Simulation summary

We ran DFT (r2SCAN) on MgCrN<sub>2</sub> (No. 194) and found that its Cr–N nearest-neighbor distance is 2.00 Å and its Mg–N nearest-neighbor distance is 2.12 Å.
We ran DFT (r2SCAN) on Pt2NiAl (P4/mmm) and found that its logarithmic volume derivative of the magnetic moment is 1.02 and its bulk modulus under hydrostatic loading is 228 GPa.
We ran r²SCAN+rVV10 on ZrP<sub>2</sub>Se (No. 6) and found that its EFG V<sub>zz</sub> (Zr) is 6.91 ×10²¹ V/m², its asymmetry parameter of the electric field gradient at Zr is 0.10, its magnitude of e²qQ/h at the Zr site is 29.4 MHz, its Zr NQR frequency ν<sub>NQR</sub> (highest line) is 8.80 MHz, its EFG V<sub>zz</sub> (Se) is 3.20 ×10²¹ V/m² and its asymmetry parameter of the electric field gradient at Se is 0.64.
When RbYS<sub>2</sub> (No. 166) is calculated with r²SCAN+rVV10, the shear modulus G is 30.3 GPa, the E is 75.4 GPa, the Poisson ratio (ν) is 0.24, the D<sub>calc</sub> is 3.67 g/cm³, the bulk modulus under hydrostatic loading is 48.7 GPa and the universal anisotropy factor A<sub>U</sub> is 0.55.
We ran DFT (r2SCAN) on Sc3NiPd2 (P4/mmm) and found that its Fermi-level DOS projected onto Sc 3d orbitals (per eV per Sc atom) is 0.60, its Fermi-level DOS projected onto Ni 3d orbitals (per eV per Ni atom) is 0.44 and its Fermi-level DOS projected onto Pd 4d orbitals (per eV per Pd atom) is 0.17.
When ScNi6As4 (P-6m2) is calculated with DFT (r2SCAN), the average atomic basin volume of scandium from Bader analysis is 11.0 Å^3, the average atomic basin volume of nickel from Bader analysis is 11.4 Å^3 and the average atomic basin volume of arsenic from Bader analysis is 16.7 Å^3.
We ran DFT (r2SCAN) on Mn<sub>3</sub>SiN (No. 63) and found that its Mn–N nearest-neighbor distance is 1.95 Å and its Mn–Si nearest-neighbor distance is 2.49 Å.
We ran DFT (r2SCAN) on Zr<sub>2</sub>FeNiSb<sub>2</sub> (No. 122) and found that its valence-band hole effective mass within the ab plane is 1.3 m0 and its hole effective mass along c is 13 m0.